We ran ωB97X-D3(BJ) on the product adduct in the gas-phase ligand-exchange reaction of ZnCl₂ with Al(CH₃)₃ to give Zn(CH₃)Cl and Al(CH₃)₂Cl (singlet spin state) and found that its Zn–Cl distance (bond broken in the reaction) is 2.32 Å, its Mayer bond order of the reaction's scissile Zn–Cl bond is 0.56, its Al–C distance (bond broken in the reaction) is 5.15 Å, its Mayer bond order of the reaction's scissile Al–C bond is 0.00, its r(Zn–C) for the bond made in the reaction is 1.95 Å and its MBO of the Zn–C bond that forms in the reaction is 1.10.

When gaseous ZnClBr⁻ (doublet, anion of: bromochlorozinc) is calculated with ωB97X-D3(BJ), the Zn–Cl distance is 2.274 Å, the Zn–Br distance is 2.429 Å and the angle Br-Zn-Cl is 117 degrees.

We ran PBE0-D3(BJ) on gaseous ZnCl(OPh) and found that its d_Zn-Cl (central atom-ligand bond) is 2.061 Å, its d_Zn-O (central atom-ligand bond) is 1.768 Å, its intrinsic atomic orbital charge on the central Zn is 1.39 e and its Q_Bader of the central Zn is 1.19 e.

When the abstraction ZnCl₂(g) + CH₃(g) → ZnCl(g) + CH₃Cl(g) is calculated with ωB97X-D3(BJ), the Zn–Cl interatomic distance for the bond that reacts in the first reactant is 2.08 Å, the Zn-Cl Mayer BO (reacting bond, reactant 1) is 1.10 and the Hirshfeld charge of Zn in the first reactant is 0.56 e.